Computed values

HSE12s gives VIr3 (P63/mmc) a theoretical Eg of 0.0 eV. HSEsol gives a sheet of MgSn3O4 a theoretical Eg of 1.5 eV. DFT-PBEsol gives trigonal Cu₂NiZn₃ (No. 164) a theoretical Eg of 0.0 eV. DFT-HSE06 predicts that the (001) surface of PtCuZn3 (C2/c) (6.5 Å film) has a theoretical Eg of 0.0 eV.